Simulation summary

compound; space group; theory; result
orthorhombic Zr2TaC3 (zirconium tantalum carbide); No. 71; GGA-PBEsol; mean Zr–neighbor distance (6 nearest neighbors) 2.310 Å
orthorhombic ordered Hf0.5Zr0.5Sn0.5Ge0.5O4; No. 47; GGA-PBEsol; mean Zr–neighbor distance (6 nearest neighbors) 2.088 Å
NaLaHfZrO6; Cm; r²SCAN; "mean Zr–neighbor distance (6 nearest neighbors) 2.097 Å; mean Hf–neighbor distance (6 nearest neighbors) 2.072 Å"
monoclinic ordered Hf0.75Zr0.125Ti0.125N; No. 8; GGA-PBE; "mean Zr–neighbor distance (6 nearest neighbors) 2.279 Å; mean Ti–neighbor distance (6 nearest neighbors) 2.241 Å"
orthorhombic HfZr3NbC3N2; No. 44; r²SCAN; mean Zr–neighbor distance (6 nearest neighbors) 2.315 Å
Al4ZrTiO10; Amm2; r²SCAN; mean Zr–neighbor distance (6 nearest neighbors) 2.093 Å
orthorhombic ordered Ba0.5Sr0.5Zr0.5Ti0.5O3; No. 25; GGA-PBEsol; mean Zr–neighbor distance (6 nearest neighbors) 2.068 Å
orthorhombic HfZrTiGeO8; No. 47; GGA-PBE; mean Zr–neighbor distance (6 nearest neighbors) 2.096 Å
orthorhombic ZrSnSiGeO8; No. 47; r²SCAN; mean Zr–neighbor distance (6 nearest neighbors) 2.058 Å
monoclinic ordered Hf0.25Zr0.75SnS4; No. 10; r²SCAN; "mean Zr–neighbor distance (6 nearest neighbors) 2.585 Å; mean Hf–neighbor distance (6 nearest neighbors) 2.557 Å"
monoclinic ZrInC2 (zirconium indium carbide); No. 10; GGA-PBEsol; mean Zr–neighbor distance (6 nearest neighbors) 2.324 Å
HfZr2N3; Immm; GGA-PBEsol; mean Zr–neighbor distance (6 nearest neighbors) 2.280 Å